First-principles data

1. α-Al2O3 in R-3c, rhombohedral, C-for-Al substitution complexed with a Zn-for-Al substitution: HSE06 (remark: C_Al–Zn_Al(-6) has rearranged away from the named sites; the host may rearrange around C_Al–Zn_Al(-6); C_Al–Zn_Al(-6) may not be converged) metastable transition level above valence band (-5/-6) 6.21 eV, metastable transition level below conduction band (-5/-6) 1.90 eV
2. monoclinic HfO2 in P21/c, Ca on Hf's site: PBE0 metastable transition level above valence band (-1/-2) 1.27 eV
3. ZnSe, Cl-for-Se substitution complexed with a Cl-for-Se substitution: HSE06 metastable transition level above valence band (+2/+1) 2.37 eV, metastable transition level below conduction band (+2/+1) 0.05 eV
4. monoclinic ZrO2, Si-for-Zr substitution complexed with a Si-for-Zr substitution: HSE06 (remark: some electrons of Si_Zr–Si_Zr(-2) may be the host's own) metastable transition level above valence band (-1/-2) 4.20 eV, metastable transition level below conduction band (-1/-2) 1.01 eV